reaction 1/2 Al(CH3)3(g) + 1/2 [RhCl3]2(g) → Rh(s) + 1/2 AlCl3(g) + 3/2 CH3Cl(g) by rev-vdW-DF2 (remark: this method missed its lab check, putting depositions too far uphill) -> reaction energy without zero-point or thermal corrections -2.93 eV, Gibbs free energy change at 200 °C for gaseous reactants and products each at 1 bar -3.34 eV, Gibbs free energy change at 300 °C for gaseous reactants and products each at 1 bar -3.43 eV, Gibbs free energy change at 400 °C for gaseous reactants and products each at 1 bar -3.51 eV